Calculated properties

Sn$_{2}$CaS$_{3}$ (I4/mmm), uniaxial [100] strain of +1.5%
functional: DFT-HSE06
mean atomic volume: 24.5 A^3/atom